Simulation summary

Cd2 S3 Zn1 (P6_3mc, no. 186) was studied in PBEsol, where its E_form equals -0.68 eV atom⁻¹.

Mo1 N1 Si1 W1 (Pmm2, no. 25) was studied in optB88-vdW, where its E_form equals -0.18 eV atom⁻¹.

Within vdW-DF-C09, As1 In7 P2 Sb4 (R3m, no. 160) (remark: doubtful: it includes the strain energy of another functional's geometry) is found to have an E_form of -0.05 eV atom⁻¹.

Within LDA, Cd3 Pb1 S4 (I-42m, no. 121) is found to have an E_form of -0.58 eV atom⁻¹.

Within r2SCAN, F1 Rb1 Se2 Sn1 (P2_1/m, no. 11) is found to have an E_form of -1.46 eV atom⁻¹.

Mg1 Pb3 Se4 (P4/mmm, no. 123) was studied in PET-OMat-S (machine-learned potential), where its E_form equals -0.67 eV atom⁻¹.

Within MACE-MPA-0 (machine-learned potential), Cu1 Ir1 V2 (P4/mmm, no. 123) is found to have an E_form of -0.16 eV atom⁻¹.

Within MS0, TaNi2Ga (P4/mmm) (remark: doubtful: it includes the strain energy of another functional's geometry) is found to have an E_form of -0.32 eV atom⁻¹.

Within LDA, In1 N3 Sc1 Y1 (P2/m, no. 10) (remark: doubtful: it includes the strain energy of another functional's geometry) is found to have an E_form of -1.42 eV atom⁻¹.

In1 Rh4 V4 Zn3 (I4mm, no. 107) was studied in PET-MAD-S 1.6 (machine-learned potential), where its E_form equals -0.38 eV atom⁻¹.

Au1 Mg2 Ni1 (Fm-3m, no. 225) was studied in r2SCAN, where its E_form equals -0.36 eV atom⁻¹.

Within MS-PBEl, Cs1 S2 V1 (C2/c, no. 15) (remark: doubtful: it includes the strain energy of another functional's geometry) is found to have an E_form of -1.14 eV atom⁻¹.